First-principles data

Calculations on an O atom (bonded to 2 Ga and 3 Zn at 1.86 to 2.35 Å) in low-density amorphous structure of InGaZnO4 at 5.53 grams per cubic centimetre (defect-free, quenched sample 3) with LAK on r²SCAN geometries (remark: such values missed their lab check; a learned potential made the glass) yield a quadrupole coupling C_Q of ¹⁷O of 0.90 MHz.